{"formula": "ZnSnPAs", "sg": "Pmm2, No. 25", "case": "copper atom occupying a zinc lattice site, 1 out of 8", "xc": "DFT (PBE)", "substitutional energy [eV]": 0.8}
{"formula": "ordered InAs₀.₂₅P₀.₇₅", "sg": "P-43m, No. 215", "case": "germanium atom occupying a phosphorus lattice site, 1 out of 12", "xc": "DFT (PBEsol)", "remark": "doubtful: it includes the strain energy of another functional's geometry", "substitutional energy [eV]": 1.2}
{"formula": "TaNbP4", "sg": "Cm", "case": "Hf substituting for Nb, 1 in 6", "xc": "DFT (PBEsol)", "substitutional energy [eV]": 0.0}
{"formula": "Ti₆CN₅", "sg": "P-1, No. 2", "case": "oxygen atom occupying a nitrogen lattice site (site 1 of 3), 1 out of 10", "xc": "DFT (PBEsol)", "substitutional energy [eV]": -1.5}
{"formula": "WReO₆", "sg": "Pmma, No. 51", "case": "chlorine atom occupying an oxygen lattice site (site 5 of 5), 1 out of 24", "xc": "DFT (PBEsol)", "remark": "doubtful", "substitutional energy [eV]": 1.8}
{"formula": "ZrPt₂Se₆", "sg": "P-3m1, No. 164", "case": "arsenic atom occupying a selenium lattice site (site 2 of 3), 1 out of 24", "xc": "MACE-MPA-0 (machine-learned potential)", "remark": "doubtful: it includes the strain energy of another functional's geometry", "substitutional energy [eV]": 0.5}
{"formula": "MgCd₂ZnO₄", "sg": "P3m1, No. 156", "case": "antimony atom occupying a cadmium lattice site (site 1 of 2), 1 out of 8", "xc": "DFT-LDA", "remark": "doubtful: it includes the strain energy of another functional's geometry", "substitutional energy [eV]": 1.1}
{"formula": "B1 scandium mononitride", "case": "tin atom occupying a scandium lattice site, 1 out of 16", "xc": "PET-OMat-S (machine-learned potential)", "substitutional energy [eV]": 4.9}
{"formula": "gold monobromide (AuBr)", "case": "selenium atom occupying a bromine lattice site in a sheet, 1 out of 18", "xc": "r²SCAN+D3(BJ)-ATM", "remark": "doubtful: it includes the strain energy of another functional's geometry", "substitutional energy [eV]": 1.2}
{"formula": "SrPt₂", "sg": "Fd-3m, No. 227", "case": "lanthanum atom occupying a strontium lattice site, 1 out of 8", "xc": "PET-OMat-S (machine-learned potential)", "substitutional energy [eV]": -0.7}
{"formula": "TaWMo", "sg": "I4mm", "case": "Ti substituting for Ta, 1 in 9", "xc": "PET-OMat-S (machine-learned potential)", "substitutional energy [eV]": 0.0}
{"formula": "body-centered cubic potassium metal", "case": "strontium on a lattice site, 1 out of 32", "xc": "PBE+D3(BJ)", "remark": "doubtful: it includes the strain energy of another functional's geometry", "substitutional energy [eV]": 0.4}
{"formula": "WC-type niobium mononitride", "case": "carbon atom occupying a nitrogen lattice site, doped at 1 in 27, biaxially strained by -0.5% in the (0001) plane", "xc": "DFT (PBE)", "substitutional energy [eV]": 1.5}
{"formula": "epsilon-tungsten semicarbide", "case": "boron atom occupying a carbon lattice site (site 1 of 2), 1 out of 9", "xc": "DFT (PBEsol)", "remark": "doubtful: it includes the strain energy of another functional's geometry", "substitutional energy [eV]": 0.0}
{"formula": "K2PtS2", "sg": "C2/m", "case": "Fe substituting for Pt, 1 in 7", "xc": "DFT-LDA", "substitutional energy [eV]": 1.0}
{"formula": "ZrMo₂ Laves phase", "case": "titanium atom occupying a zirconium lattice site, 1 out of 8", "xc": "r2SCAN meta-GGA", "remark": "doubtful: it includes the strain energy of another functional's geometry", "substitutional energy [eV]": 0.5}